Computed values

rev-vdW-DF2 gives the reaction Ru(PhEt)* → Ru(cyclo[C(CH2CH2)CHCHCHCHCH])* + H* on Ru(10-15) precovered with 13.3 O per nm² (1.35 nm² cell, PhEt: ethylbenzene) (remark: this method puts whole depositions too far uphill; the layer rearranges into a higher form than its reference, and a lower one may exist; the search may have missed a lower arrangement of the layer) a ΔE_r (each adsorbed species calculated separately) of 1.33 eV.

RPBE predicts that diffusion of the Si vacancy along the (103)[010] symmetric tilt grain boundary in C11b MoSi2 (remark: not checked against measurements) has an energy of the defect at the boundary minus that of the same defect in bulk MoSi2 of -1.36 eV.

HSE06-D3(BJ)//r2SCAN+rVV10 gives the reaction CH3* + H* → CH4(g) (recombinative desorption) at two neighbouring top atoms (Ge-CH3 and Sn-H) on otherwise H-saturated Ge(111) (1.25 nm² surface cell) (remark: not checked against measurements) a reaction energy to the separated products of 0.95 eV, a reaction energy, final state = products on the surface before desorption of 0.72 eV and an energy required to desorb the gaseous product of 0.23 eV.

r2SCAN+rVV10 predicts that a cluster of 3 Ir atoms on the 2×1-reconstructed Si(100) surface with one H adsorbed on each dimer atom (most stable structure found, including reactions with the surface) (remark: this method missed its lab check; may include a change of the surface itself; an atom lies within the surface; it reacts with the surface, and a lower structure may well be missing) has an E/atom above the bulk metal of 1.01 eV.

DFT-HSE06 gives a Pt(Hf) center in ordered Hf0.5Zr0.5O2 (Cmmm, no. 65) (remark: a charge may not be stable) a photoluminescence linewidth at 300 K for recombination of a valence-band hole with the defect in charge state -1 of 0.82 eV.

PBEsol ΔSCF on r2SCAN+rVV10 geometries predicts that a surface S atom (bonded to H and Zn; accepting an H bond from N, donating an H bond to S; level with the adsorbate-free surface's top heavy atom) beside reacted SiMe3(NMe2) (turned into C5H16NSi (with H from the slab, with no bond to the surface)) on zinc-blende ZnS(110) with a monolayer of H2S (one per top-layer Zn) that is one-third dissociated to SH and H (adsorbed at a surface density of 0.82 × 10¹⁴ per cm²) (remark: its lab check passed, but had no case like this; the surface is metastable, as it has a lower form; other products may be lower) has a S 2p3/2 binding energy (referenced to the vacuum level of the adsorbate-free surface, calibrated to one measured line) of 166.60 eV and a XPS chemical shift of S 2p3/2 from the substrate component of 0.13 eV.

DFT-r2SCAN predicts that CdS (P63mc) (wurtzite structure, in shear on (10-10) along [-12-10], other stresses relaxed) has a Cd-S bond length (most elongated bond of this type) under a shear strain of 0% of 2.543 Å, a Cd-S bond length (most elongated bond of this type) under a shear strain of 1.4% of 2.543 Å, a Cd-S bond length (most elongated bond of this type) under a shear strain of 3.5% of 2.544 Å, a Cd-S bond length (most elongated bond of this type) under a shear strain of 7% of 2.547 Å, a Cd-S bond length (most elongated bond of this type) under a shear strain of 10.5% of 2.552 Å and a Cd-S bond length (most elongated bond of this type) under a shear strain of 14% of 2.559 Å.

HISS gives N substituting for O, with H added, near the a-Al2O3/a-In3GaZn2O8 interface (0.1 Å deep in a-In3GaZn2O8, measured from interface 1) (remark: one site in one model; not checked against measurements) an energy required to remove the H atom to a free neutral atom at fixed defect charge +1 of 3.54 eV, an energy required to remove the H atom to a free neutral atom at fixed defect charge 0 of 4.59 eV and an energy gain on capture of a free H atom (positive if bound), Fermi level at the a-In3GaZn2O8 conduction band minimum of 3.72 eV.